Calculated properties

compound	symmetry	case	theory	remark	result
Y3Sc5N8	P2/m	neutral N vacancy (site 4 of 4), 32-atom cell, from the pure elements	HSE06 hybrid DFT	doubtful: it includes the strain energy of another functional's geometry	formation energy 3.7 eV
MgTl2SiSe4	I-42m, No. 121	-	DFT (PBEsol)	-	calculated band gap 0.5 eV
BaSr2Mg2In2	R-3m, No. 166	(11-20) surface, film thickness 13.0 Å	r²SCAN+SOC	-	work function 3.1 eV
Rh2Ni	P-3m1, No. 164	(10-10) surface, film thickness 4.6 Å	DFT (PBEsol)	-	mean distance to the nearest neighbour 2.406 Å; distance between the film's outermost nuclei 3.523 Å; shortest distance between two atoms 2.315 Å
Sc3InAl4N8	Cm	Ge substituting for Al (site 4 of 4), 1 in 8	DFT (PBEsol)	-	substitution energy 3.7 eV
YNbO4	P2/c, No. 13	(010) surface, film thickness 16.2 Å	DFT-LDA	-	ionization potential 7.1 eV
YNi2Zn4	-	(100) surface slab, ~10 Å thick, indexed on the ordered crystal's axes, outermost Zn replaced by Ag	DFT-LDA	-	work function 4.5 eV
MgTi4Rh5	P4/mmm, No. 123	(110) surface, film thickness 4.4 Å	DFT (PBEsol)	-	surface energy 1.8 J/m2